Simulation summary

We ran r²SCAN on tetragonal Co1 Ga2 Ni1 (No. 123) and found that its volume is 12 Å³/atom.

We ran r²SCAN on monoclinic Al2 O7 Si1 Sr2 (No. 4) and found that its volume is 13 Å³/atom.

When orthorhombic Ge1 Si1 Tb2 (No. 38) is calculated with GGA-PBEsol, the volume is 22 Å³/atom.

When trigonal C1 Ga6 V10 (No. 162) is calculated with r²SCAN, the volume is 13 Å³/atom.